## MoRuRhPt (Pmmm)
PET-OMat-S (machine-learned potential) results
incompressibility: 274 GPa

## InAsSSe3 (P1)
PET-MAD-S 1.6 (machine-learned potential) results
incompressibility: 18 GPa

## CdZn$_{2}$HgSeTe$_{3}$ (Cm)
PET-OMAD-S (machine-learned potential) results
incompressibility: 46 GPa

## LuSc3N4 (P-43m)
PET-MAD-S 1.6+D3(BJ) (machine-learned potential) results
incompressibility: 137 GPa

## CsYIn2I5Br (P1)
PBEsol results
incompressibility: 10 GPa

## Li$_{3}$AsSe$_{3}$S (Cm)
PBEsol results
incompressibility: 28 GPa

## Sc$_{2}$In$_{2}$AlN$_{5}$ (R3m)
PET-OMAD-S+D3(BJ) (machine-learned potential) results
incompressibility: 213 GPa

## Cd$_{5}$ZnTe$_{4}$Se$_{2}$ (Cm)
Stillinger-Weber (force field) results
incompressibility: 48 GPa

## Sr2NF (R-3m)
PET-OMAD-S (machine-learned potential) results
incompressibility: 54 GPa

## Y$_{2}$ZnAl$_{3}$ (P6$_{3}$/mmc)
PET-OMAD-S (machine-learned potential) results
incompressibility: 72 GPa

## MgZn$_{4}$S$_{4}$Te (R3m)
MACE-MPA-0 (machine-learned potential) results
incompressibility: 55 GPa

## Ti$_{2}$GeN (P6$_{3}$/mmc)
PET-OMat-S (machine-learned potential) results
incompressibility: 159 GPa

## Rb2Sr2AsSb (P4mm)
PET-MAD-S 1.6 (machine-learned potential) results
incompressibility: 18 GPa

## MgBeZn$_{2}$O$_{4}$ (I$\bar{4}$2m)
PBEsol results
incompressibility: 154 GPa

## PtIrSi (F-43m)
r²SCAN results
incompressibility: 259 GPa

## WZn$_{2}$Ga (P4/mmm)
vdW-DF2 results
incompressibility: 105 GPa